Computed values

Within HSE06, In2AlSb3 in I-4m2 is found to have a calculated least direct gap of 0.85 eV.
SrVS3 in Cmc21 was studied in HSE06, where its calculated least direct gap equals 2.00 eV.
Within r2SCANh, CsSbTeO6 in Imma is found to have a calculated least direct gap of 3.01 eV, a density of 5.99 g/cm³ and an energy above competing phases of -93 meV/atom.
Within HSE06, delafossite CuRhO2 in R-3m is found to have a calculated least direct gap of 3.01 eV.